ordered CuGaTe₀.₅Se₁.₅ (C2) | AMSET without the carriers' screening of phonons (r2SCAN's bands fitted to HSE06's, with spin-orbit coupling) | relative contribution of polar optical phonons to hole scattering in the pure crystal at 600 K 95 % | p-type power factor anisotropy at 600 K (AMSET, best-axis peak over worst-axis value at the same doping) 1.1 | maximum p-type power factor along the best axis at 600 K from AMSET 24.4 μW/(cm K²) | σ (p = 10¹⁹ cm⁻³, 600 K, AMSET) 48 S/cm | AMSET carrier mobility at a p-type doping level of 10¹⁹ cm⁻³ and T = 600 K 30 cm²/(V s)
ordered Ga₀.₅Al₀.₅N (P3m1) | AMSET without the carriers' screening of phonons (r2SCAN's bands fitted to HSE06's, with spin-orbit coupling) | relative contribution of polar optical phonons to hole scattering in the pure crystal at 600 K 86 % | p-type power factor anisotropy at 600 K (AMSET, best-axis peak over worst-axis value at the same doping) 1.6 | maximum p-type power factor along the best axis at 600 K from AMSET 12.4 μW/(cm K²) | σ (p = 10¹⁹ cm⁻³, 600 K, AMSET) 10 S/cm | AMSET carrier mobility at a p-type doping level of 10¹⁹ cm⁻³ and T = 600 K 7 cm²/(V s)
Sr₃Ir(CN)₃ (P6₃/m) | AMSET without the carriers' screening of phonons (r2SCAN's bands fitted to HSE06's, with spin-orbit coupling) | relative contribution of polar optical phonons to hole scattering in the pure crystal at 600 K 91 % | p-type power factor anisotropy at 600 K (AMSET, best-axis peak over worst-axis value at the same doping) 2.1 | maximum p-type power factor along the best axis at 600 K from AMSET 2.3 μW/(cm K²) | σ (p = 10¹⁹ cm⁻³, 600 K, AMSET) 0.00 S/cm | AMSET carrier mobility at a p-type doping level of 10¹⁹ cm⁻³ and T = 600 K 0.0 cm²/(V s)
K₂Ni₃Se₄ (Fddd) | AMSET without the carriers' screening of phonons (r2SCAN's bands fitted to HSE06's, with spin-orbit coupling) | relative contribution of polar optical phonons to hole scattering in the pure crystal at 600 K 96 % | p-type power factor anisotropy at 600 K (AMSET, best-axis peak over worst-axis value at the same doping) 264.7 | maximum p-type power factor along the best axis at 600 K from AMSET 20.0 μW/(cm K²) | σ (p = 10¹⁹ cm⁻³, 600 K, AMSET) 13 S/cm | AMSET carrier mobility at a p-type doping level of 10¹⁹ cm⁻³ and T = 600 K 8 cm²/(V s)
MgSnSb2 (I-42d) | AMSET without the carriers' screening of phonons (r2SCAN's bands fitted to HSE06's, with spin-orbit coupling) | relative contribution of polar optical phonons to hole scattering in the pure crystal at 600 K 86 % | p-type power factor anisotropy at 600 K (AMSET, best-axis peak over worst-axis value at the same doping) 1.0 | maximum p-type power factor along the best axis at 600 K from AMSET 27.3 μW/(cm K²) | σ (p = 10¹⁹ cm⁻³, 600 K, AMSET) 127 S/cm | AMSET carrier mobility at a p-type doping level of 10¹⁹ cm⁻³ and T = 600 K 79 cm²/(V s)
FeSi2 (Cmce) | AMSET without the carriers' screening of phonons (r2SCAN's bands fitted to HSE06's, with spin-orbit coupling) | relative contribution of polar optical phonons to hole scattering in the pure crystal at 600 K 98 % | p-type power factor anisotropy at 600 K (AMSET, best-axis peak over worst-axis value at the same doping) 2.2 | maximum p-type power factor along the best axis at 600 K from AMSET 58.0 μW/(cm K²) | σ (p = 10¹⁹ cm⁻³, 600 K, AMSET) 113 S/cm | AMSET carrier mobility at a p-type doping level of 10¹⁹ cm⁻³ and T = 600 K 71 cm²/(V s)
AgGaTeS (Cc) | AMSET without the carriers' screening of phonons (r2SCAN's bands fitted to HSE06's, with spin-orbit coupling) | relative contribution of polar optical phonons to hole scattering in the pure crystal at 600 K 93 % | p-type power factor anisotropy at 600 K (AMSET, best-axis peak over worst-axis value at the same doping) 2.8 | maximum p-type power factor along the best axis at 600 K from AMSET 9.6 μW/(cm K²) | σ (p = 10¹⁹ cm⁻³, 600 K, AMSET) 28 S/cm | AMSET carrier mobility at a p-type doping level of 10¹⁹ cm⁻³ and T = 600 K 17 cm²/(V s)
BiScS₃ (R3c) | AMSET without the carriers' screening of phonons (r2SCAN's bands fitted to HSE06's, with spin-orbit coupling) | relative contribution of polar optical phonons to hole scattering in the pure crystal at 600 K 98 % | p-type power factor anisotropy at 600 K (AMSET, best-axis peak over worst-axis value at the same doping) 1.8 | maximum p-type power factor along the best axis at 600 K from AMSET 9.8 μW/(cm K²) | σ (p = 10¹⁹ cm⁻³, 600 K, AMSET) 8 S/cm | AMSET carrier mobility at a p-type doping level of 10¹⁹ cm⁻³ and T = 600 K 5 cm²/(V s)
ordered In₀.₇₅Ga₀.₂₅P (P4̄3m) | AMSET without the carriers' screening of phonons (r2SCAN's bands fitted to HSE06's, with spin-orbit coupling) | relative contribution of polar optical phonons to hole scattering in the pure crystal at 600 K 86 % | p-type power factor anisotropy at 600 K (AMSET, best-axis peak over worst-axis value at the same doping) 1.0 | maximum p-type power factor along the best axis at 600 K from AMSET 40.7 μW/(cm K²) | σ (p = 10¹⁹ cm⁻³, 600 K, AMSET) 55 S/cm | AMSET carrier mobility at a p-type doping level of 10¹⁹ cm⁻³ and T = 600 K 34 cm²/(V s)
chalcopyrite silver aluminium selenide | AMSET without the carriers' screening of phonons (r2SCAN's bands fitted to HSE06's, with spin-orbit coupling) | relative contribution of polar optical phonons to hole scattering in the pure crystal at 600 K 92 % | p-type power factor anisotropy at 600 K (AMSET, best-axis peak over worst-axis value at the same doping) 1.5 | maximum p-type power factor along the best axis at 600 K from AMSET 12.4 μW/(cm K²) | σ (p = 10¹⁹ cm⁻³, 600 K, AMSET) 7 S/cm | AMSET carrier mobility at a p-type doping level of 10¹⁹ cm⁻³ and T = 600 K 4 cm²/(V s)
ZIS (ZnIn₂S₄) (R3m) | AMSET without the carriers' screening of phonons (r2SCAN's bands fitted to HSE06's, with spin-orbit coupling) | relative contribution of polar optical phonons to hole scattering in the pure crystal at 600 K 84 % | p-type power factor anisotropy at 600 K (AMSET, best-axis peak over worst-axis value at the same doping) 153.4 | maximum p-type power factor along the best axis at 600 K from AMSET 12.3 μW/(cm K²) | σ (p = 10¹⁹ cm⁻³, 600 K, AMSET) 12 S/cm | AMSET carrier mobility at a p-type doping level of 10¹⁹ cm⁻³ and T = 600 K 8 cm²/(V s)
BaCdSe₂ (Pnma) | AMSET without the carriers' screening of phonons (r2SCAN's bands fitted to HSE06's, with spin-orbit coupling) | relative contribution of polar optical phonons to hole scattering in the pure crystal at 600 K 95 % | p-type power factor anisotropy at 600 K (AMSET, best-axis peak over worst-axis value at the same doping) 40.6 | maximum p-type power factor along the best axis at 600 K from AMSET 13.5 μW/(cm K²) | σ (p = 10¹⁹ cm⁻³, 600 K, AMSET) 4 S/cm | AMSET carrier mobility at a p-type doping level of 10¹⁹ cm⁻³ and T = 600 K 3 cm²/(V s)
chalcopyrite lithium indium telluride | AMSET without the carriers' screening of phonons (r2SCAN's bands fitted to HSE06's, with spin-orbit coupling) | relative contribution of polar optical phonons to hole scattering in the pure crystal at 600 K 95 % | p-type power factor anisotropy at 600 K (AMSET, best-axis peak over worst-axis value at the same doping) 1.0 | maximum p-type power factor along the best axis at 600 K from AMSET 9.7 μW/(cm K²) | σ (p = 10¹⁹ cm⁻³, 600 K, AMSET) 19 S/cm | AMSET carrier mobility at a p-type doping level of 10¹⁹ cm⁻³ and T = 600 K 12 cm²/(V s)
lutetium sulfide (Lu₂S₃) (R3̄c) | AMSET without the carriers' screening of phonons (r2SCAN's bands fitted to HSE06's, with spin-orbit coupling) | relative contribution of polar optical phonons to hole scattering in the pure crystal at 600 K 99 % | p-type power factor anisotropy at 600 K (AMSET, best-axis peak over worst-axis value at the same doping) 1.6 | maximum p-type power factor along the best axis at 600 K from AMSET 5.2 μW/(cm K²) | σ (p = 10¹⁹ cm⁻³, 600 K, AMSET) 7 S/cm | AMSET carrier mobility at a p-type doping level of 10¹⁹ cm⁻³ and T = 600 K 4 cm²/(V s)
ordered Sn₀.₅Ge₀.₅Se (Pmc2₁) | AMSET without the carriers' screening of phonons (r2SCAN's bands fitted to HSE06's, with spin-orbit coupling) | relative contribution of polar optical phonons to hole scattering in the pure crystal at 600 K 89 % | p-type power factor anisotropy at 600 K (AMSET, best-axis peak over worst-axis value at the same doping) 2.7 | maximum p-type power factor along the best axis at 600 K from AMSET 18.2 μW/(cm K²) | σ (p = 10¹⁹ cm⁻³, 600 K, AMSET) 25 S/cm | AMSET carrier mobility at a p-type doping level of 10¹⁹ cm⁻³ and T = 600 K 16 cm²/(V s)
Ag₂ZnGeTe₄ (I4̄), temperature: 600, bands: hse06, carriers: holes, doping: 19 | AMSET without the carriers' screening of phonons (r2SCAN's bands fitted to HSE06's, with spin-orbit coupling) | relative contribution of polar optical phonons to hole scattering in the pure crystal at 600 K 87 % | inverse hole lifetime due to polar phonons in the impurity-free crystal at 600 K 39.6 per ps | S (AMSET, p = 10¹⁹ cm⁻³, T = 600 K) 336 μV K⁻¹
wurtz-stannite Cu₂MgSiSe₄ | AMSET without the carriers' screening of phonons (r2SCAN's bands fitted to HSE06's, with spin-orbit coupling) | relative contribution of polar optical phonons to hole scattering in the pure crystal at 600 K 96 % | p-type power factor anisotropy at 600 K (AMSET, best-axis peak over worst-axis value at the same doping) 4.3 | maximum p-type power factor along the best axis at 600 K from AMSET 16.5 μW/(cm K²) | σ (p = 10¹⁹ cm⁻³, 600 K, AMSET) 18 S/cm | AMSET carrier mobility at a p-type doping level of 10¹⁹ cm⁻³ and T = 600 K 11 cm²/(V s)
wurtz-stannite Cu₂CdSiSe₄ | AMSET without the carriers' screening of phonons (r2SCAN's bands fitted to HSE06's, with spin-orbit coupling) | relative contribution of polar optical phonons to hole scattering in the pure crystal at 600 K 96 % | p-type power factor anisotropy at 600 K (AMSET, best-axis peak over worst-axis value at the same doping) 3.4 | maximum p-type power factor along the best axis at 600 K from AMSET 17.5 μW/(cm K²) | σ (p = 10¹⁹ cm⁻³, 600 K, AMSET) 20 S/cm | AMSET carrier mobility at a p-type doping level of 10¹⁹ cm⁻³ and T = 600 K 13 cm²/(V s)
zinc-blende InP (F-43m) | AMSET without the carriers' screening of phonons (r2SCAN's bands fitted to HSE06's, with spin-orbit coupling) | relative contribution of polar optical phonons to hole scattering in the pure crystal at 600 K 89 % | p-type power factor anisotropy at 600 K (AMSET, best-axis peak over worst-axis value at the same doping) 1.0 | maximum p-type power factor along the best axis at 600 K from AMSET 40.8 μW/(cm K²) | σ (p = 10¹⁹ cm⁻³, 600 K, AMSET) 60 S/cm | AMSET carrier mobility at a p-type doping level of 10¹⁹ cm⁻³ and T = 600 K 38 cm²/(V s)
ZnInSbTe (R3m) | AMSET without the carriers' screening of phonons (r2SCAN's bands fitted to HSE06's, with spin-orbit coupling) | relative contribution of polar optical phonons to hole scattering in the pure crystal at 600 K 89 % | p-type power factor anisotropy at 600 K (AMSET, best-axis peak over worst-axis value at the same doping) 2.5 | maximum p-type power factor along the best axis at 600 K from AMSET 16.4 μW/(cm K²) | σ (p = 10¹⁹ cm⁻³, 600 K, AMSET) 140 S/cm | AMSET carrier mobility at a p-type doping level of 10¹⁹ cm⁻³ and T = 600 K 88 cm²/(V s)
SrSCl (Immm) | AMSET without the carriers' screening of phonons (r2SCAN's bands fitted to HSE06's, with spin-orbit coupling) | relative contribution of polar optical phonons to hole scattering in the pure crystal at 600 K 94 % | p-type power factor anisotropy at 600 K (AMSET, best-axis peak over worst-axis value at the same doping) 486.8 | maximum p-type power factor along the best axis at 600 K from AMSET 4.0 μW/(cm K²) | σ (p = 10¹⁹ cm⁻³, 600 K, AMSET) 1 S/cm | AMSET carrier mobility at a p-type doping level of 10¹⁹ cm⁻³ and T = 600 K 1 cm²/(V s)
Ba₄Bi₂O (I4mm) | AMSET without the carriers' screening of phonons (r2SCAN's bands fitted to HSE06's, with spin-orbit coupling) | relative contribution of polar optical phonons to hole scattering in the pure crystal at 600 K 98 % | p-type power factor anisotropy at 600 K (AMSET, best-axis peak over worst-axis value at the same doping) 59.6 | maximum p-type power factor along the best axis at 600 K from AMSET 6.2 μW/(cm K²) | σ (p = 10¹⁹ cm⁻³, 600 K, AMSET) 66 S/cm | AMSET carrier mobility at a p-type doping level of 10¹⁹ cm⁻³ and T = 600 K 41 cm²/(V s)
LaPN2 (C2/c) | AMSET without the carriers' screening of phonons (r2SCAN's bands fitted to HSE06's, with spin-orbit coupling) | relative contribution of polar optical phonons to hole scattering in the pure crystal at 600 K 93 % | p-type power factor anisotropy at 600 K (AMSET, best-axis peak over worst-axis value at the same doping) 5.5 | maximum p-type power factor along the best axis at 600 K from AMSET 11.7 μW/(cm K²) | σ (p = 10¹⁹ cm⁻³, 600 K, AMSET) 3 S/cm | AMSET carrier mobility at a p-type doping level of 10¹⁹ cm⁻³ and T = 600 K 2 cm²/(V s)